Calculated properties

## HoMn6Sn6 (P6/mmm, no. 191)
r2SCAN meta-GGA results
maximum phonon wavenumber: 252 cm^-1
average phonon frequency: 137 cm^-1
θ_D (from mean phonon frequency): 263 K
widest phononic band gap: 0 cm^-1
phonon zero-point energy E_ZP: 25.5 meV/atom
isochoric specific heat capacity (298 K): 0.258 J/(g K)